Computed values

crystal  symmetry  case  method  remark  result
(11-20) AlInPSb surface  No. 156  t_film = 4.2 Å  PBEsol  -  surface energy γ 0.5 J/m²
(11-20) CoMn surface  No. 187  t_film = 7.3 Å  r²SCAN  doubtful  DOS near E_F (about ±0.2 eV) 1.850 states/eV per atom
Ti2N2ClBr  No. 160  -  r²SCAN+rVV10  -  calculated maximum bandgap in the neighbourhood of the Fermi energy 0.852 eV; calculated energy separation between the highest filled and lowest empty states 0.852 eV
ordered Ge1.5Si1.5N4  No. 174  neutral V_Ge, 28-atom supercell  RPBE  doubtful: the moment doesn't fit the electron count, so bands are partly filled on this k-mesh  net spin magnetic moment per cell 3.185 μ_B; highest spin moment of any atom 0.514 μ_B
(11-20) Al3Ga2PSb4 surface  No. 160  t_film = 6.4 Å  PBEsol  -  electron affinity (EA) 4.9 eV
ordered Mg0.5Zn0.5O  No. 6  Sn_Mg (site 3 of 3), 1-in-6 replacement  PBEsol  -  energy of substitution 3.9 eV
(010) Cu2PdPt surface  No. 12  t_film = 4.1 Å  PBE  -  surface energy γ 1.7 J/m²
Ta3Al5  P4/mmm  Zn substituting for Al (next to 8 Al and 4 Ta), 1 in 20  PBEsol  -  energy of substitution 0.0 eV